Calculated properties

According to HISS + transition-state theory with r2SCAN prefactors, (O2)_i in a-GaZnO (Ga:Zn = 5:1) (mean over sites next to voids) (remark: a learned potential made the glass; not checked against measurements; it may sooner change its charge at most sites; a lower hop is often missed; one hop doesn't show how mobile it is) has a log10(Γ/s⁻¹) for O2 site-to-site hopping via the lowest barrier, q = 0, T = 100 °C of -14.2, a log10(Γ/s⁻¹) for O2 site-to-site hopping via the lowest barrier, q = 0, T = 250 °C of -6.6 and a log10(Γ/s⁻¹) for O2 site-to-site hopping via the lowest barrier, q = 0, T = 400 °C of -2.3.
At the HISS + transition-state theory with r2SCAN prefactors level, a V_O–2H complex in amorphous InGaZnO4 (quench rate 3 K/ps) (site mean) (remark: a learned potential made the glass; not checked against measurements; only 4 of 8 sites gave a value; in r2SCAN it would probably ionise first at some sites) shows a log10 rate constant (s⁻¹) for the lowest-barrier conversion of two metal-bound H into one metal-bound H and a hydroxyl, q = 0, T = 100 °C of -5.8, a log10 rate constant (s⁻¹) for the lowest-barrier conversion of two metal-bound H into one metal-bound H and a hydroxyl, q = 0, T = 250 °C of -0.5 and a log10 rate constant (s⁻¹) for the lowest-barrier conversion of two metal-bound H into one metal-bound H and a hydroxyl, q = 0, T = 400 °C of 2.6.
At the DD-PBE0 + transition-state theory with r2SCAN prefactors level, interstitial H in amorphous In-Zn oxide (In:Zn = 1:1) (mean over sites) (remark: a learned potential made the glass; not checked against measurements; leaves out hops that are too fast for the theory, which lowers the mean) shows a log10 k_hop(400 °C) in s⁻¹, minimum-Ea H⁺ transfer to a neighbouring O, defect charge +1 of 8.1.
According to HSE06 (relaxed in HSE06) + transition-state theory with r2SCAN prefactors, an O vacancy with one H inside, in amorphous SnZnO (cation ratio Sn:Zn = 1:1) (site mean) (remark: a learned potential made the glass; not checked against measurements; in r2SCAN it would probably ionise first at some sites) has a lg(k/s⁻¹) at 100 °C of the lowest-barrier reaction turning metal-bound H into hydroxyl, q = +1 of 1.8, a lg(k/s⁻¹) at 250 °C of the lowest-barrier reaction turning metal-bound H into hydroxyl, q = +1 of 5.0 and a lg(k/s⁻¹) at 400 °C of the lowest-barrier reaction turning metal-bound H into hydroxyl, q = +1 of 6.9.